First-principles data

Within PBEsol on r2SCAN geometries, the recoil ejection of H3O from the surface of (101) surface of α-cristobalite SiO2 bearing 4.9 single silanols per nm², with 2.5 HCl per nm² added (kick to the intact H3O along the outward normal, no covalent anchoring, O sitting 0.99 Å lower than the highest atom, cell area 1.63 nm², 0 K) (remark: not checked against measurements; it's an ion on the surface but leaves neutral, so this includes moving an electron) is found to have an unrelaxed binding energy of H3O (cost of removal as a neutral unit, all atoms fixed) of 6.22 eV. The recoil ejection of F from the surface of surface obtained by adding 29.0 F atoms per nm² to bare Al(111) (outermost F atom with 2 F-Al bonds to the surface, recoil along the outward surface normal, 0.83 nm² cell, 0 K) was studied in PBEsol on r2SCAN geometries (remark: the same calculation in r2SCAN missed its lab check on differences between elements' cohesive energies), where its rigid dissociation energy for loss of neutral F (no atoms relaxed) equals 8.06 eV. The recoil ejection of H from the surface of rearranged form of bare monoclinic HfO2(001), then modified (added HCl: 0.9 per nm²) (topmost H, bonded to 1 surface O atom, initial velocity along the outward normal, 1.06 nm² supercell, T = 0 K) was studied in HSE06 on r2SCAN geometries (remark: not checked against measurements), where its rigid dissociation energy for loss of neutral H (no atoms relaxed) equals 5.39 eV. Within HSE06 on r2SCAN geometries, the recoil ejection of Al from the surface of reconstructed F-terminated amorphous Al2O3 (θ = 0° kick along the outward normal to Al, anchored by 3 Al-O and 1 Al-F bonds, 2.74 Å below the highest atom, 1.11 nm² cell, 0 K) (remark: not checked against measurements; a learned potential made the glass) is found to have a rigid dissociation energy for loss of neutral Al (no atoms relaxed) of 16.94 eV. The recoil ejection of MgCl from the surface of initially bare MgO(100), then modified (O replaced by 2 Cl: 0.7 per nm²) (kick along the outward normal to the group MgCl as a whole with ligands that it shared with its neighbours, which has 4 Mg-O and 3 Cl-Mg bonds to the surface and whose Mg lies 2.45 Å below the highest atom, 1.41 nm² cell at 0 K) was studied in RPBE on r2SCAN geometries (remark: not checked against measurements), where its unrelaxed binding energy of MgCl (cost of removal as a neutral unit, all atoms fixed) equals 8.84 eV. The recoil ejection of ZnF from the surface of fluorinated wurtzite ZnO(0001), with 5.6 bridging F per nm² (Zn at z_top − 1.10 Å (z_top = highest atom), ZnF kicked as one unit along the outward normal with its shared ligands, bonded to the surface via 3 Zn-O, 1 Zn-F and 2 F-Zn, A = 1.08 nm², T = 0 K) was studied in PBEsol on r2SCAN geometries (remark: not checked against measurements), where its unrelaxed binding energy of ZnF (cost of removal as a neutral unit, all atoms fixed) equals 8.00 eV. Within RPBE on r2SCAN geometries, the recoil ejection of N from the surface of surface obtained by adding 6.1 N atoms per nm² to bare Cu(111) (primary knock-on atom N, 0.16 Å deeper than the outermost atom, 4 N–Cu bonds to the slab, directed along the normal toward vacuum, 0.66 nm² cell, 0 K) (remark: the same calculation in r2SCAN missed its lab check on differences between elements' cohesive energies) is found to have a rigid dissociation energy for loss of neutral N (no atoms relaxed) of 4.83 eV. The recoil ejection of Si(OH) from the surface of Si0.5Ge0.5(100) with Si–OH and Ge–H on each dimer, the two orientations alternating along the row (center-of-mass impulse on Si(OH) along the outward normal, with its Si atom 2.10 Å below the highest atom and 3 Si-Ge bonds to the substrate, cell area 1.22 nm², T = 0 K) was studied in r2SCAN (remark: not checked against measurements), where its unrelaxed binding energy of Si(OH) (cost of removal as a neutral unit, all atoms fixed) equals 5.71 eV. Within RPBE on r2SCAN geometries, the recoil ejection of H from the surface of surface obtained by adding 21.5 H atoms per nm² to bare Mo(110) (outermost H atom with 2 H-Mo bonds to the surface, recoil along the outward surface normal, 0.84 nm² cell, 0 K) (remark: the same calculation in r2SCAN missed its lab check on differences between elements' cohesive energies) is found to have a rigid dissociation energy for loss of neutral H (no atoms relaxed) of 2.42 eV. The recoil ejection of SiBr3(SiH) from the surface of surface obtained by adding 6.8 HBr units per nm² to clean Si(100) with p(2×2) dimer buckling (T = 0 K, supercell area 1.18 nm², outward normal recoil of the whole SiBr3(SiH) species, with its Si atom 3.10 Å deeper than the topmost atom and 2 Si–Si bonds to the surface) was studied in HSE06 on r2SCAN geometries (remark: the same calculation in r2SCAN missed its lab check on differences between elements' cohesive energies), where its unrelaxed binding energy of SiBr3(SiH) (cost of removal as a neutral unit, all atoms fixed) equals 4.19 eV. The recoil ejection of NH3 from the surface of initially clean TiN(100) surface with H added to a coverage of 11.2 × 10¹⁴ cm⁻² (NH3 recoiling as a unit along the outward normal, bound to the surface by 1 N–Ti bond, its N initially 0.49 Å below the uppermost atom, 0.71 nm² supercell at 0 K) was studied in r2SCAN (remark: not checked against measurements), where its unrelaxed binding energy of NH3 (cost of removal as a neutral unit, all atoms fixed) equals 1.17 eV. Within r2SCAN+rVV10 on r2SCAN geometries, the recoil ejection of O from the surface of fluorinated bixbyite Y2O3(111), with 3.1 bridging F per nm² (kick along the outward normal to the O atom, which has 4 O-Y bonds to the surface and lies 1.78 Å below the highest atom, 1.94 nm² cell at 0 K) (remark: not checked against measurements) is found to have a rigid dissociation energy for loss of neutral O (no atoms relaxed) of 9.93 eV. Within RPBE on r2SCAN geometries, the recoil ejection of Si from the surface of bare β-Si3N4(10-10) (primary knock-on atom Si, 0.08 Å deeper than the outermost atom, 3 Si–N bonds to the slab, directed along the normal toward vacuum, 1.32 nm² cell, 0 K) (remark: not checked against measurements) is found to have a rigid dissociation energy for loss of neutral Si (no atoms relaxed) of 12.27 eV. Within r2SCAN, the recoil ejection of S from the surface of monolayer MoS2 decorated with O at 5.7 per nm² (kick along the outward normal to the S atom, which has 2 S-Mo and 1 S-S bonds to the surface and lies 4.55 Å below the highest atom, 1.40 nm² cell at 0 K) (remark: not checked against measurements) is found to have a rigid dissociation energy for loss of neutral S (no atoms relaxed) of 4.91 eV. Within PBEsol on r2SCAN geometries, the recoil ejection of Si from the surface of bare C54-TiSi2(001) (kick along the outward normal to the Si atom, which has 4 Si-Ti and 3 Si-Si bonds to the surface and is outermost, 1.57 nm² cell at 0 K) (remark: not checked against measurements) is found to have a rigid dissociation energy for loss of neutral Si (no atoms relaxed) of 6.12 eV. Within r2SCAN, the recoil ejection of GeCl2 from the surface of clean Ge(100)-p(2×2) buckled-dimer surface after addition of 12.5 Cl atoms per nm² (T = 0 K, supercell area 1.28 nm², outward normal recoil of the whole GeCl2 species, with its Ge atom 1.46 Å deeper than the topmost atom and 2 Ge–Ge bonds to the surface) (remark: this method missed its lab check on differences between elements' cohesive energies) is found to have an unrelaxed binding energy of GeCl2 (cost of removal as a neutral unit, all atoms fixed) of 2.28 eV.